First-principles data

Crystal  Symmetry  Method  Result
Ba2Ga4MgSn3  P-4m2  DFT-r2SCAN  states at the Fermi level per eV per atom of its element (Ba 5d) 0.30; states at the Fermi level per eV per atom of its element (Ga 4s) 0.097; states at the Fermi level per eV per atom of its element (Ga 4p) 0.33; states at the Fermi level per eV per atom of its element (Sn 5s) 0.073; states at the Fermi level per eV per atom of its element (Sn 5p) 0.20
Au2Pd3Ta  Cmmm  DFT-r2SCAN  volume 16.0 Å³/atom
Fe2Pt3Zn  P4/mmm  DFT-r2SCAN  volume 14.0 Å³/atom
Na2MgGeCl6  R3  DFT-r2SCAN  formation energy -1.72 eV/atom